Calculated properties

WSi₂ in I4/mmm, nitrogen trapped by the tungsten vacancy, N adjacent to 4 Si
functional: r2SCAN
shortest N-Si interatomic distance: 1.73 Å
N–vacancy distance (vacancy on the nearest ideal W site): 1.23 Å